{"compound": "Tl5BiS4", "space_group": "C2/m", "method": "r²SCAN+rVV10", "heat of formation [eV per atom]": -0.44}
{"compound": "tetragonal IrCoTi2Li2Ge2", "space_group": "P-4m2, tetragonal", "method": "r²SCAN shifted to the HSE06 gap", "ordinary-ray index of refraction at a wavelength of 589 nm": 5.67, "c-axis refractive index at 589 nm": 5.68}
{"compound": "tetragonal AlZn3Pd4La2", "space_group": "P-4m2, tetragonal", "method": "r²SCAN", "La-5d N(EF) per eV per La atom": 0.97, "La-4f N(EF) per eV per La atom": 0.10, "Pd-4d N(EF) per eV per Pd atom": 0.18, "Zn-3d N(EF) per eV per Zn atom": 0.009, "Al-3p N(EF) per eV per Al atom": 0.78}
{"compound": "monoclinic PdLa4N", "space_group": "C2/c, monoclinic", "method": "r²SCAN", "g(EF) [per eV per atom]": 1.01}
{"compound": "MgNb2C", "space_group": "P63/mmc", "method": "r²SCAN", "Im ε_inter at ħω = 0.5 eV": 75, "Im ε_inter at ħω = 0.75 eV": 53, "Im ε_inter at ħω = 1 eV": 36, "Im ε_inter at ħω = 1.25 eV": 27, "Im ε_inter at ħω = 1.5 eV": 26, "Im ε_inter at ħω = 2 eV": 17}
{"compound": "monoclinic C13H12BrF3O2", "space_group": "P21, monoclinic", "method": "r²SCAN+rVV10", "nearest-neighbour bond length d(H–O) [angstrom]": 0.98, "nearest-neighbour bond length d(C–H) [angstrom]": 1.08, "nearest-neighbour bond length d(C–O) [angstrom]": 1.22, "nearest-neighbour bond length d(C–F) [angstrom]": 1.33, "shortest C–C bond length [angstrom]": 1.34, "nearest-neighbour bond length d(C–Br) [angstrom]": 1.90}
{"compound": "triclinic C13H10Br2FNO", "space_group": "P-1, triclinic", "method": "r²SCAN+rVV10", "second-order elastic constant C44 [GPa]": 2.4, "second-order elastic constant C55 [GPa]": 2.9, "second-order elastic constant C66 [GPa]": 5.8, "second-order elastic constant C14 [GPa]": 0.1, "second-order elastic constant C15 [GPa]": 0.9, "second-order elastic constant C16 [GPa]": -0.5}
{"compound": "monoclinic GaSrO2Cl", "space_group": "C2/m, monoclinic", "method": "r²SCAN", "Ga 4s PDOS per atom integrated over occupied states": 0.5, "occupied Ga 4s band center relative to the valence band maximum [eV]": -4.93, "Ga 4p PDOS per atom integrated over occupied states": 0.7, "occupied Ga 4p band center relative to the valence band maximum [eV]": -2.83, "O 2p PDOS per atom integrated over occupied states": 5.1, "occupied O 2p band center relative to the valence band maximum [eV]": -1.73}
{"compound": "monoclinic SmTl2P2S7", "space_group": "C2/c, monoclinic", "method": "r²SCAN+rVV10 shifted to the HSE06 gap", "remark": "4f levels left out", "energy at which direct absorption first reaches 1 per micrometre [eV]": 3.54, "theoretical energy difference ΔE (absorption onset minus band gap) [eV]": 0.45, "energy at which direct absorption first reaches 10 per micrometre [eV]": 3.94, "linear absorption coefficient (direct transitions, 589 nm) [per μm]": 0.00, "ideal solar cell efficiency for a 0.5 μm thick absorber with direct absorption only [%]": 1.5}
{"compound": "orthorhombic Cu5Pd5Sr2", "space_group": "Pmmm, orthorhombic", "method": "r²SCAN", "shortest Cu–Cu bond length [angstrom]": 2.46, "nearest-neighbour bond length d(Pd–Cu) [angstrom]": 2.54, "nearest-neighbour bond length d(Sr–Cu) [angstrom]": 3.05}
{"compound": "monoclinic In2HgTe2", "space_group": "P21/m, monoclinic", "method": "r²SCAN+rVV10", "abs. cross section per particle volume (small sphere in water, 400–700 nm) [μm²/μm³]": 14, "abs. cross section per particle volume (small sphere in water, 700–1350 nm) [μm²/μm³]": 8.8}
{"compound": "hexagonal InAgMg", "space_group": "P-62m, hexagonal", "method": "r²SCAN", "unscreened intraband plasma energy [eV]": 6.49, "minimum unscreened plasma energy over polarizations [eV]": 5.83, "position of the lowest plasmon resonance [eV]": 9.87, "−ε′/ε″ (633 nm)": 0.69, "absorptance averaged over the solar spectrum in the opaque limit [%]": 21, "T_vis of a 10 nm film [%]": 14}
{"compound": "rhombohedral HfCu2Br6", "space_group": "R-3, rhombohedral", "method": "HSE", "theoretical energy band gap [eV]": 2.89}
{"compound": "orthorhombic AgPtY2", "space_group": "Pmc21, orthorhombic", "method": "r²SCAN", "Im ε_inter at ħω = 3 eV": 8.2, "Im ε_inter at ħω = 5 eV": 5.9}
{"compound": "triclinic Cu2NaTeCl8", "space_group": "P-1, triclinic", "method": "r²SCAN+U+rVV10", "occupied Cl 3p band center relative to the valence band maximum [eV]": -2.78}
{"compound": "Ba2RhZn", "space_group": "P63/mmc", "method": "r²SCAN+rVV10", "electric field gradient Vzz at Ba [×10²¹ V/m²]": -1.95, "EFG asymmetry parameter η at the Ba site": 0.00, "Ba quadrupolar coupling constant CQ (absolute value) [MHz]": 11.1, "highest-frequency Ba NQR line [MHz]": 5.55, "electric field gradient Vzz at Rh [×10²¹ V/m²]": 6.47, "EFG asymmetry parameter η at the Rh site": 0.00}
{"compound": "orthorhombic TaCuRb2S4", "space_group": "Fddd, orthorhombic", "method": "HSE", "theoretical energy band gap [eV]": 3.42}
{"compound": "Ti2Ta2C3", "space_group": "C2/m", "method": "r²SCAN", "second-order elastic constant C44 [GPa]": 152, "second-order elastic constant C55 [GPa]": 105, "second-order elastic constant C66 [GPa]": 198, "second-order elastic constant C15 [GPa]": 6.8, "second-order elastic constant C25 [GPa]": -23.5, "second-order elastic constant C35 [GPa]": -4.7}
{"compound": "Hf6MnSe2", "space_group": "P-62m", "method": "r²SCAN with spin–orbit coupling", "MCA constant [MJ/m³]": -1.94, "magnetic anisotropy energy (MAE) [meV per magnetic atom]": -2.1, "spin-only saturation magnetization μ₀M_s [T]": 0.13}
{"compound": "cubic Cu7As", "space_group": "Fm-3m, cubic", "method": "r²SCAN", "⟨q_Bader⟩(Cu) [e]": 0.05, "⟨q_Bader⟩(As) [e]": -0.34}
{"compound": "orthorhombic GaRhNb2", "space_group": "Pmmm, orthorhombic", "method": "r²SCAN", "Ga 4p PDOS per atom integrated over occupied states": 2.3, "occupied Ga 4p band center relative to the Fermi level [eV]": -3.32}
{"compound": "Re2Te3S", "space_group": "P-1", "method": "r²SCAN+rVV10", "energy above the convex hull [meV per atom]": 38, "E_coh [eV per atom]": 4.70, "ρ_calc [g/cm^3]": 9.08, "formation energy per atom including spin-orbit coupling [eV per atom]": -0.235}
{"compound": "Sc4Ni5Zn", "space_group": "P4/mmm", "method": "r²SCAN", "volume per atom [Å³/atom]": 14.8}
{"compound": "LaAg4Zn", "space_group": "F-43m", "method": "r²SCAN", "La-5d N(EF) per eV per La atom": 0.91, "La-4f N(EF) per eV per La atom": 0.20, "Ag-4d N(EF) per eV per Ag atom": 0.055, "Zn-3d N(EF) per eV per Zn atom": 0.003}